Simulation summary

* Sr2NiIrGe2 (Ibam): r2SCAN+rVV10 plasma frequency 2.84 eV, rms Fermi velocity 3.97 ×10⁵ m/s, resistivity times mean free path 25.7 ×10⁻¹⁶ Ω m², lowest plasma frequency 2.44 eV, highest plasma frequency 3.44 eV, resistivity times mean free path along best axis 17.8 ×10⁻¹⁶ Ω m²
* Eu3HgO (Pm-3m): r2SCAN+rVV10 plasma frequency 2.93 eV, rms Fermi velocity 2.34 ×10⁵ m/s, resistivity times mean free path 22.4 ×10⁻¹⁶ Ω m², spin polarisation of current -75 %
* YScAl2 (Fm-3m): DFT (r2SCAN) plasma frequency 3.21 eV, rms Fermi velocity 5.07 ×10⁵ m/s, resistivity times mean free path 26.8 ×10⁻¹⁶ Ω m²
* BaLa2Ta2N6 (I4/mmm): DFT (r2SCAN) plasma frequency 0.27 eV, rms Fermi velocity 1.30 ×10⁵ m/s, resistivity times mean free path 985 ×10⁻¹⁶ Ω m², lowest plasma frequency 0.02 eV, highest plasma frequency 0.33 eV, resistivity times mean free path along best axis 658 ×10⁻¹⁶ Ω m²
* ScRhSn (P63/mmc): DFT (r2SCAN) plasma frequency 4.98 eV, rms Fermi velocity 6.53 ×10⁵ m/s, resistivity times mean free path 13.2 ×10⁻¹⁶ Ω m², lowest plasma frequency 4.39 eV, highest plasma frequency 5.98 eV, resistivity times mean free path along best axis 9.03 ×10⁻¹⁶ Ω m²
* Ba2IrO4 (I41/acd): DFT (r2SCAN) plasma frequency 2.18 eV, rms Fermi velocity 2.94 ×10⁵ m/s, resistivity times mean free path 33.2 ×10⁻¹⁶ Ω m², lowest plasma frequency 0.26 eV, highest plasma frequency 2.67 eV, resistivity times mean free path along best axis 22.3 ×10⁻¹⁶ Ω m²
* NaMo2O2Cl6 (C2/m): r2SCAN+U+rVV10 plasma frequency 1.89 eV, rms Fermi velocity 3.50 ×10⁵ m/s, resistivity times mean free path 60.6 ×10⁻¹⁶ Ω m², lowest plasma frequency 0.02 eV, highest plasma frequency 3.26 eV, resistivity times mean free path along best axis 21.1 ×10⁻¹⁶ Ω m²
* Mg3Bi (Pm-3m): DFT (r2SCAN) plasma frequency 7.10 eV, rms Fermi velocity 11.4 ×10⁵ m/s, resistivity times mean free path 11.3 ×10⁻¹⁶ Ω m²